DFT results

| Crystal | Symmetry | Case | Theory | Remark | Hole effective mass (harmonic mean over directions) [mₑ] | measured |
|---|---|---|---|---|---|---|
| chalcopyrite CuAlS2 | I-42d | on the lattice of CuGaS2 | DFT-PBEsol | - | 0.633 | unstrained CuAlS2 (I-42d): hole mass 1.1 m_e (single crystal, heavy holes, topmost valence band V1, from exciton translation mass 1.0-1.3, exciton reflectivity analysis) |
| LaYAl2O6 | I-42m | - | AM05 | doubtful | 1.082 | - |
| ordered YSc0.5In0.5N2 | R3m | (0001) in-plane biaxial strain of -4.5%, no out-of-plane cell relaxation | vdW-DF-C09 | - | 0.409 | - |
| InGaN2 | P3m1 | - | DFT-PBE | doubtful: the gap is so narrow that the bands may be inverted | 0.161 | - |